Calculated properties

crystal	symmetry	case	functional	result	lab value
BaPtZn	P4/nmm	compare: structure	BEEF-vdW	E_f (BEEF-vdW) -0.679 eV per atom; standard deviation σ_BEEF of the formation energy E_f 0.176 eV per atom; ensemble standard deviation of the energy relative to the lower-energy structure reported in its trial 45 meV/atom; ensemble fraction with E < E(lower structure reported in the trial) 8 %	-
ScAs	P63/mmc	-	r2SCAN+rVV10	density 4.00 g/cm³; energy above the convex hull of competing phases 245 meV/atom; E_coh per atom 5.00 eV per atom; N(EF) 0.05 per eV per atom	ScAs (Fm-3m): cohesive energy 4.92 eV per atom (six-coordinate structure)